Calculated properties

We ran HSE on Cd6Se5Te (No. 156) and found that its computed band gap is 0.90 eV.

When Cu2Ga2Se3S (C2) is calculated with evGW0@r2SCAN, the computed band gap is 1.11 eV. Experiment gives CuGaS0.5Se1.5 (alloy, I-42d) an optical gap of 1.67 eV (absorption).

When Ge4P5N3 (No. 146) is calculated with HSEsol, the computed band gap is 0.00 eV.

We ran GAM on IrN2 (P21/c) (remark: doubtful: the gap is so narrow that the bands may be crossed or inverted) and found that its computed band gap is 0.04 eV.

When Ga7NP6 (No. 160) is calculated with PBE0-1/3, the computed band gap is 1.51 eV.

When Sb4O4SeS (Pm) is calculated with r2SCAN+D3(BJ), the computed band gap is 2.12 eV.

We ran r²SCAN on SnGeSSe3 (No. 6) and found that its computed band gap is 0.28 eV.

When Al3In2P4Sb (No. 160) (+2% biaxial strain in (11-20), no Poisson relaxation) is calculated with r2SCAN+D3(BJ), the computed band gap is 0.73 eV.